Relaxed structures from a DFT study of Ta on Hf's site next to interstitial O in HfZrO4 (Pc)

They can include metastable forms and reference structures, such as a clean host or a free molecule. Learned potentials proposed many of the starting structures, and made any amorphous part.

A periodic cell (Hf23O97TaZr24, charge -2, net moment 1 μB), relaxed in DD-r2SCAN (20.5% exact exchange):
145
Lattice="-5.2573 -10.0683 5.0593 -5.2122 5.0342 -10.1186 5.2723 -5.0342 -10.1186" pbc="T T T"
Zr 0.021 -1.306 -17.571
O -1.374 -4.866 -16.491
O -1.383 0.133 -16.413
O -0.72 -2.245 -15.744
Hf -2.382 -6.165 -15.184
Hf -2.431 -1.18 -15.162
Ta 0.42 -3.768 -15.044
O -1.155 -4.76 -13.959
O -3.778 -5.206 -13.914
O -3.821 -0.188 -13.935
O -1.192 0.201 -13.913
O -4.494 -7.888 -13.352
O -1.895 -7.159 -13.364
O -4.52 -2.879 -13.354
O -1.961 -2.095 -13.281
O 0.576 -2.975 -13.092
Zr -5.351 -6.206 -12.653
Zr -2.741 1.173 -12.682
Zr -2.736 -8.885 -12.59
Zr -0.143 -6.202 -12.646
Zr -2.726 -3.851 -12.646
Zr 2.491 -3.868 -12.644
Zr -0.151 -1.164 -12.613
O -4.076 -10.066 -11.382
O -1.41 -9.954 -11.366
O -3.987 -5.209 -11.37
O -1.356 -4.847 -11.376
O 3.9 -4.843 -11.364
O -3.974 -0.215 -11.41
O -1.365 0.2 -11.381
O 1.28 -5.244 -11.347
O -3.311 2.195 -10.924
O -3.306 -7.838 -10.786
O -5.931 -7.206 -10.845
O -0.698 -7.236 -10.812
O -3.292 -2.87 -10.797
O -5.928 -2.184 -10.835
O -0.673 -2.153 -10.752
O 1.966 -2.879 -10.737
Hf -5.057 1.139 -10.202
Hf -5.073 -8.87 -10.1
Hf 0.172 -8.926 -10.112
Hf -2.41 -6.188 -10.096
Hf 2.855 -6.203 -10.087
Hf -5.039 -3.853 -10.109
Hf 0.231 -3.862 -10.113
Hf -2.414 -1.174 -10.125
Hf -2.481 -11.46 -10.016
O -3.852 -10.325 -8.859
O -1.202 -9.902 -8.86
O -6.407 -4.848 -8.854
O -1.168 -4.844 -8.853
O -3.814 -0.202 -8.878
O -6.421 0.177 -8.899
O -1.177 0.175 -8.888
O -3.795 -5.211 -8.841
O 1.453 -5.238 -8.842
O 4.095 -4.866 -8.834
O -4.537 2.172 -8.562
O -4.517 -7.921 -8.285
O 0.691 -7.919 -8.298
O -7.126 -7.201 -8.331
O -1.916 -7.199 -8.278
O 3.369 -7.206 -8.26
O -4.544 -2.86 -8.29
O 0.708 -2.895 -8.271
O -7.147 -2.158 -8.31
O -1.924 -2.147 -8.295
O -1.938 -12.081 -7.984
Zr -2.799 1.207 -7.668
Zr -2.753 -8.931 -7.606
Zr 2.492 -8.888 -7.593
Zr -5.368 -6.208 -7.583
Zr -0.136 -6.218 -7.581
Zr 2.517 -3.882 -7.58
Zr -8 -3.837 -7.572
Zr -2.766 -3.824 -7.566
Zr -0.141 -1.181 -7.601
Zr -5.382 -1.138 -7.564
Zr -0.118 -11.239 -7.541
O -1.368 0.214 -6.363
O -3.64 2.653 -6.422
O -3.996 -10.25 -6.31
O 1.243 -10.236 -6.297
O -1.362 -9.835 -6.292
O -9.241 -5.215 -6.297
O -4.009 -5.195 -6.302
O 1.219 -5.212 -6.321
O -6.622 -4.841 -6.316
O -1.4 -4.837 -6.321
O -3.979 -0.067 -6.319
O -3.314 -7.885 -5.769
O 1.895 -7.878 -5.773
O -5.928 -7.21 -5.802
O 1.933 -2.864 -5.752
O -8.547 -2.833 -5.779
O -3.331 -2.799 -5.758
O -5.93 -2.166 -5.762
O -0.715 -2.163 -5.783
O -0.638 -12.208 -5.657
O -0.692 -7.183 -5.738
Hf -2.412 -11.249 -5.06
Hf -5.049 -8.882 -5.053
Hf 0.182 -8.887 -5.052
Hf -7.679 -6.206 -5.071
Hf -2.444 -6.198 -5.059
Hf 0.169 -3.851 -5.081
Hf 0.198 -13.943 -5.008
Hf -5.055 -3.845 -5.036
Hf -2.432 -1.085 -5.049
O -2.901 1.595 -4.569
O -3.809 -10.257 -3.801
O -1.196 -9.874 -3.785
O -9.007 -5.222 -3.767
O -3.82 -5.23 -3.79
O -6.434 -4.843 -3.797
O -1.206 -4.843 -3.813
O -1.107 0.094 -3.778
O -3.92 -0.365 -3.748
O -7.089 -7.246 -3.367
O -1.929 -7.202 -3.252
O 0.701 -2.878 -3.28
O -1.933 -2.179 -3.264
O -1.928 -12.22 -3.216
O -4.534 -7.91 -3.234
O -4.585 -2.929 -3.186
Zr -0.165 -6.217 -2.555
Zr -2.772 -8.897 -2.527
Zr -5.421 -6.204 -2.518
Zr -2.788 -3.83 -2.516
Zr -0.126 -1.204 -2.504
O -4.011 -10.276 -1.257
O -1.418 -4.881 -1.289
O -1.394 -9.871 -1.25
O -4.04 -5.243 -1.243
O -0.757 -2.223 -0.771
O -3.345 -7.902 -0.699
O -5.997 -7.257 -0.686
O -3.332 -2.876 -0.663
Hf -2.444 -11.235 -0.004
Hf -5.071 -8.933 0
Hf -2.459 -6.21 0
O -3.792 -10.249 1.27
O -3.835 -5.23 1.267
O -4.587 -7.911 1.813

A periodic cell (Hf23O97TaZr24, charge -1), relaxed in r2SCAN:
145
Lattice="-5.2808 -10.1022 5.078 -5.2348 5.0511 -10.1561 5.2962 -5.0511 -10.1561" pbc="T T T"
Zr -0.008 -1.321 -17.744
O -1.364 -4.875 -16.473
O -1.324 0.122 -16.509
O -0.641 -2.149 -15.541
Ta 0.288 -3.838 -15.275
Hf -2.41 -6.217 -15.233
Hf -2.434 -1.169 -15.208
O -3.777 -5.215 -13.961
O -1.11 -4.794 -14.032
O -3.844 -0.206 -14.004
O -1.167 0.203 -13.986
O -4.519 -7.877 -13.379
O -1.887 -7.171 -13.417
O -4.556 -2.892 -13.407
O 0.677 -2.935 -13.372
O -1.994 -2.087 -13.286
Zr -2.746 1.16 -12.784
Zr -2.694 -8.876 -12.655
Zr -5.385 -6.217 -12.686
Zr -0.099 -6.199 -12.712
Zr 2.516 -3.861 -12.727
Zr -2.752 -3.843 -12.672
Zr -0.133 -1.187 -12.703
O -3.95 -10.392 -11.38
O -1.34 -9.894 -11.379
O -4.005 -5.242 -11.397
O 1.279 -5.242 -11.422
O -1.366 -4.858 -11.438
O 3.884 -4.842 -11.428
O -4.002 -0.217 -11.441
O -1.373 0.191 -11.44
O -3.308 2.188 -11.144
O -5.949 -7.266 -10.88
O -0.694 -7.231 -10.867
O 1.952 -2.86 -10.869
O -5.954 -2.2 -10.87
O -3.314 -7.932 -10.824
O -3.317 -2.874 -10.827
O -0.685 -2.177 -10.838
Hf -5.029 1.2 -10.259
Hf -5.051 -8.955 -10.169
Hf 0.213 -8.913 -10.153
Hf 2.871 -6.209 -10.17
Hf 0.224 -3.865 -10.16
Hf -2.429 -1.152 -10.166
Hf -2.372 -11.26 -10.083
Hf -2.425 -6.211 -10.147
Hf -5.062 -3.875 -10.132
O -4.287 2.699 -9.075
O -3.815 -10.293 -8.869
O -1.17 -9.906 -8.867
O -3.812 -5.232 -8.869
O 1.472 -5.249 -8.902
O -6.434 -4.86 -8.86
O -1.175 -4.86 -8.909
O 4.119 -4.903 -8.904
O -3.829 -0.09 -8.891
O -6.43 0.224 -8.93
O -1.191 0.189 -8.914
O -7.165 -7.231 -8.387
O -4.569 -7.941 -8.322
O 0.734 -7.931 -8.324
O -1.916 -7.218 -8.335
O 3.414 -7.242 -8.323
O 0.719 -2.894 -8.339
O -4.555 -2.842 -8.333
O -7.181 -2.152 -8.332
O -1.94 -2.15 -8.338
O -1.917 -12.207 -8.209
Zr -0.107 -11.29 -7.582
Zr -2.779 -8.912 -7.599
Zr 2.514 -8.927 -7.627
Zr -5.444 -6.252 -7.563
Zr -0.133 -6.229 -7.627
Zr -8.016 -3.871 -7.572
Zr -2.785 -3.851 -7.607
Zr 2.539 -3.896 -7.624
Zr -0.141 -1.172 -7.645
Zr -5.407 -1.133 -7.618
Zr -2.85 1.201 -7.516
O -4.826 1.737 -7.072
O 1.25 -5.241 -6.363
O -1.4 -4.875 -6.363
O -1.395 0.199 -6.363
O -4.029 -10.296 -6.335
O 1.251 -10.268 -6.326
O -1.387 -9.888 -6.318
O -4.052 -5.251 -6.323
O -9.339 -5.247 -6.288
O -6.715 -4.902 -6.294
O -3.991 -0.335 -6.247
O -3.351 -7.901 -5.788
O 1.961 -7.907 -5.783
O -0.693 -7.228 -5.779
O -3.324 -2.92 -5.757
O 1.952 -2.883 -5.805
O -8.614 -2.827 -5.801
O -5.985 -2.217 -5.801
O -0.711 -2.196 -5.837
O -0.677 -12.256 -5.736
O -6.024 -7.251 -5.708
O -3.172 2.027 -5.37
Hf -2.439 -11.277 -5.085
Hf -5.094 -8.934 -5.079
Hf 0.191 -8.919 -5.072
Hf -2.455 -6.212 -5.082
Hf -5.114 -3.902 -5.065
Hf 0.178 -3.876 -5.124
Hf -2.434 -1.202 -5.092
Hf 0.195 -13.963 -5.035
Hf -7.869 -6.345 -4.958
O -3.826 -10.293 -3.811
O -1.198 -9.904 -3.803
O -3.82 -5.239 -3.795
O -9.025 -5.049 -3.767
O -6.442 -4.889 -3.773
O -1.206 -4.852 -3.837
O -3.857 -0.179 -3.826
O -1.189 0.185 -3.826
O 0.688 -2.867 -3.365
O -1.933 -12.279 -3.267
O -1.948 -7.221 -3.271
O -1.956 -2.155 -3.295
O -4.578 -7.946 -3.245
O -4.583 -2.88 -3.246
O -7.217 -7.212 -3.084
Zr -0.173 -6.238 -2.557
Zr -0.139 -1.186 -2.552
Zr -2.788 -8.924 -2.533
Zr -5.394 -6.229 -2.513
Zr -2.778 -3.843 -2.535
O -4.045 -10.302 -1.255
O -1.415 -4.892 -1.294
O -1.412 -9.915 -1.238
O -4.026 -5.23 -1.243
O -0.818 -2.259 -0.878
O -3.347 -7.91 -0.713
O -3.364 -2.853 -0.692
O -5.949 -7.215 -0.636
Hf -2.454 -11.29 0.001
Hf -5.079 -8.93 0.008
Hf -2.451 -6.224 -0.003
O -3.819 -10.28 1.28
O -3.834 -5.241 1.274
O -4.586 -7.941 1.832

A periodic cell (Hf23O97TaZr24, charge -2, net moment 1 μB), relaxed in r2SCAN:
145
Lattice="-5.2808 -10.1022 5.078 -5.2348 5.0511 -10.1561 5.2962 -5.0511 -10.1561" pbc="T T T"
Zr 0.018 -1.308 -17.646
O -1.409 -4.905 -16.567
O -1.394 0.13 -16.471
O -0.721 -2.266 -15.808
Hf -2.395 -6.187 -15.245
Hf -2.443 -1.185 -15.221
Ta 0.456 -3.738 -15.091
O -3.789 -5.225 -13.966
O -1.146 -4.77 -14.024
O -3.831 -0.192 -13.988
O -1.191 0.203 -13.966
O -4.515 -7.917 -13.402
O -1.905 -7.18 -13.414
O -4.54 -2.889 -13.407
O -1.964 -2.103 -13.338
O 0.586 -2.99 -13.131
Zr -5.373 -6.226 -12.702
Zr -0.144 -6.216 -12.703
Zr -2.733 -3.865 -12.701
Zr 2.512 -3.886 -12.679
Zr -0.148 -1.162 -12.662
Zr -2.75 1.176 -12.732
Zr -2.744 -8.914 -12.637
O -4.097 -10.105 -11.418
O -1.423 -9.989 -11.402
O 1.285 -5.265 -11.384
O -4.006 -5.228 -11.41
O -1.363 -4.863 -11.42
O 3.918 -4.861 -11.399
O -3.992 -0.218 -11.45
O -1.371 0.2 -11.422
O -3.325 2.204 -10.962
O -0.702 -7.263 -10.854
O -5.958 -7.234 -10.884
O -5.955 -2.195 -10.877
O -3.321 -7.863 -10.823
O -3.306 -2.878 -10.837
O 1.976 -2.888 -10.768
O -0.676 -2.165 -10.793
Hf 0.171 -8.955 -10.153
Hf 0.234 -3.875 -10.152
Hf -2.422 -1.18 -10.167
Hf -5.079 1.14 -10.243
Hf -5.094 -8.897 -10.138
Hf -2.418 -6.208 -10.138
Hf 2.868 -6.228 -10.125
Hf -5.059 -3.865 -10.149
Hf -2.496 -11.495 -10.05
O -3.863 -10.351 -8.886
O -1.203 -9.932 -8.891
O 1.465 -5.258 -8.873
O -3.805 -5.231 -8.874
O -6.429 -4.864 -8.887
O -1.168 -4.858 -8.888
O 4.121 -4.882 -8.864
O -3.828 -0.21 -8.91
O -6.446 0.179 -8.937
O -1.177 0.177 -8.922
O -4.563 2.174 -8.593
O -7.161 -7.224 -8.362
O -4.541 -7.947 -8.315
O 0.687 -7.947 -8.333
O -1.928 -7.219 -8.311
O 3.379 -7.229 -8.293
O -4.569 -2.871 -8.322
O 0.708 -2.907 -8.302
O -7.181 -2.168 -8.349
O -1.935 -2.152 -8.329
O -1.957 -12.116 -8.004
Zr -2.812 1.205 -7.702
Zr -0.12 -11.277 -7.572
Zr -2.763 -8.958 -7.634
Zr 2.5 -8.922 -7.628
Zr -5.39 -6.227 -7.613
Zr -0.136 -6.238 -7.613
Zr -8.033 -3.85 -7.603
Zr 2.53 -3.895 -7.61
Zr -2.779 -3.835 -7.598
Zr -0.14 -1.185 -7.631
Zr -5.409 -1.141 -7.591
O -1.38 0.214 -6.383
O -3.658 2.653 -6.438
O -4.017 -10.285 -6.326
O 1.234 -10.269 -6.317
O -1.374 -9.865 -6.309
O -9.284 -5.235 -6.315
O -4.029 -5.211 -6.322
O 1.221 -5.23 -6.341
O -6.655 -4.858 -6.335
O -1.41 -4.851 -6.343
O -4.012 -0.056 -6.332
O -3.33 -7.905 -5.787
O 1.903 -7.902 -5.796
O -5.955 -7.237 -5.819
O -0.696 -7.209 -5.76
O 1.942 -2.871 -5.771
O -8.587 -2.84 -5.8
O -3.347 -2.8 -5.781
O -5.958 -2.179 -5.781
O -0.719 -2.173 -5.802
O -0.644 -12.255 -5.675
Hf -2.42 -11.286 -5.079
Hf -5.069 -8.911 -5.072
Hf 0.182 -8.915 -5.074
Hf -7.711 -6.228 -5.091
Hf -2.454 -6.216 -5.081
Hf -5.075 -3.857 -5.056
Hf 0.17 -3.863 -5.105
Hf -2.442 -1.087 -5.068
Hf 0.201 -13.99 -5.028
O -2.889 1.597 -4.582
O -3.821 -10.294 -3.812
O -1.196 -9.905 -3.797
O -9.043 -5.243 -3.778
O -3.832 -5.249 -3.802
O -6.458 -4.856 -3.809
O -1.206 -4.857 -3.828
O -3.927 -0.358 -3.758
O -1.102 0.092 -3.789
O -7.129 -7.268 -3.375
O -1.94 -7.225 -3.266
O 0.701 -2.893 -3.293
O -1.943 -2.183 -3.277
O -1.939 -12.26 -3.227
O -4.56 -7.939 -3.245
O -4.606 -2.935 -3.203
Zr -0.165 -6.238 -2.568
Zr -2.783 -8.926 -2.537
Zr -5.446 -6.226 -2.527
Zr -2.801 -3.842 -2.528
Zr -0.12 -1.212 -2.513
O -4.033 -10.311 -1.257
O -1.404 -9.904 -1.251
O -1.427 -4.898 -1.293
O -4.063 -5.26 -1.245
O -0.76 -2.236 -0.771
O -3.362 -7.926 -0.7
O -6.023 -7.282 -0.684
O -3.347 -2.885 -0.662
Hf -2.455 -11.273 -0.006
Hf -5.094 -8.961 -0.001
Hf -2.469 -6.232 -0.005
O -3.802 -10.286 1.277
O -3.85 -5.253 1.271
O -4.614 -7.941 1.82
